First-principles data

TlPbGaF6 in P3; r²SCAN; calculated energy gap 4.8 eV
Br2Cl4Cs2Se in I4/mmm, no. 139, +1.5% biaxial strain in the (001) plane; HSE06; calculated energy gap 2.9 eV
CsRbH2Br4 in I422, on the lattice of CsRbH2Cl4; HSE06; calculated energy gap 5.8 eV
CaClCsS in R3m, no. 160, on the lattice of CaTlSCl; HSE06; calculated energy gap 4.1 eV
ZrAgGa5 intermetallic in P4/mmm, no. 123; r²SCAN; calculated energy gap 0.0 eV
ordered Hg0.5Zn0.5Se in Cm, no. 8, at 4 GPa; HSE06; calculated energy gap 1.1 eV
TaZr2S6 (tantalum zirconium sulfide) in P-3m1, no. 164, on the lattice of TaZr2Se6; HISS+SOC; calculated energy gap 0.0 eV
Ti4RuPd intermetallic in P4/mmm, no. 123; HSE03; calculated energy gap 0.0 eV
Sc3Ru2Tl intermetallic in P4/mmm, no. 123, on the lattice of Sc3Ru2Al; HSE06; calculated energy gap 0.0 eV
ZrFeIrIn intermetallic in F-43m, no. 216, on the lattice of TiFeIrIn; SCAN (remark: doubtful: so small a gap may close between the k-points); calculated energy gap 0.0 eV
Au2InGaTe4 in I-42m, on the lattice of Ag2InGaTe4; HISS; calculated energy gap 0.2 eV
ordered Sc0.5Ga0.5N in P4/nmm, no. 129; B1WC; calculated energy gap 1.5 eV